PBEsol predicts that intermetallic Th$_2$Cu (I4/mcm, No. 140) has an enthalpy of formation of -0.08 eV/atom.

r²SCAN predicts that LiCu$_3$S$_3$ (lithium copper sulfide) (R3m, No. 160) has a magnetic moment per atom of 0.00 μB/atom.

r²SCAN gives SnCdGeAsP (P1, No. 1) a ρ$_{calc}$ of 5.63 g/cm3, a formation energy with respect to competing phases of 99 meV atom⁻¹, an atomization energy per atom of 2.95 eV/atom and a DOS at the Fermi level of 0.04 per eV per atom.

r²SCAN gives LaTa$_2$N$_4$ (lanthanum tantalum nitride) (Cmcm, No. 63) a ρ$_{calc}$ of 10.62 g/cm3, an atomization energy per atom of 7.04 eV/atom and a DOS at the Fermi level of 0.185 per eV per atom.

r²SCAN gives ZrSc$_7$B$_{24}$O$_{48}$ (P1, No. 1) (remark: the magnetic order is undecided) a maximum on-site magnetic moment of 0.36 μ_B, a saturation magnetisation μ_0M_s of 0.01 T and an energy of the lowest non-ferromagnetic order relative to the ferromagnetic state of 0.0 meV per magnetic atom.

HSE06 gives Lu$_3$TaO$_7$ (lutetium tantalum oxide) (C222$_1$, No. 20) a B (HSE06) of 157 GPa, a HSE06 shear modulus G of 92 GPa and an elastic modulus E at the HSE06 level of 230 GPa.

HSE06 predicts that monoclinic Li2SnO3 (C2/c) has a calculated band gap of 5.19 eV.

r²SCAN predicts that intermetallic SrYIn (P6$_3$/mmc, No. 194) has a ρ$_{calc}$ of 5.02 g/cm3, a formation energy with respect to competing phases of 78 meV atom⁻¹, an atomization energy per atom of 3.18 eV/atom and a DOS at the Fermi level of 0.18 per eV per atom.

r2SCAN+U gives inverse spinel nickel gallium oxide (Imma, No. 74) a mean atomic volume of 10.1 A^3/atom.

r2SCAN+rVV10 gives LiVP4O12·6H2O (P-1) a mean atomic volume of 10.4 A^3/atom.

HSE06 predicts that Li2CoSnO4 (P2/m) has a magnetic moment per atom of 0.00 μB/atom.

r²SCAN gives stannite CZGeS (I-42m, No. 121) a hydrogenic donor binding energy of 23.1 meV, an effective Bohr radius of a hydrogenic donor of 29.9 Å and an ε$_{static}$ (point-charge screening) of 10.4.

a fit to the RPA's screening (on r2SCAN's bands) predicts that Mg2ScSbO6 (R3) has an inverse screening length of 1.45 Å⁻¹.

r²SCAN gives Zr$_3$Te$_2$ (zirconium telluride) (I4/mmm, No. 139) a ρ$_{calc}$ of 6.61 g/cm3, a formation energy with respect to competing phases of 29 meV atom⁻¹, an atomization energy per atom of 5.17 eV/atom and a DOS at the Fermi level of 0.37 per eV per atom.

HSE06, as a correction to r2SCAN+rVV10 gives the (101) facet of SrPrCuSe$_3$ (strontium praseodymium copper selenide) (Pnma, No. 62) (remark: 4f levels left out) a HSE06 ionisation potential (IP) of 6.12 eV and a depth of the HSE06 conduction band edge below the vacuum level at the most stable surface of 4.33 eV.

r²SCAN gives the (001) facet of La$_3$Ta$_2$N$_6$ (lanthanum tantalum nitride) (I4/mmm, No. 139) an electron work function of 1.76 eV.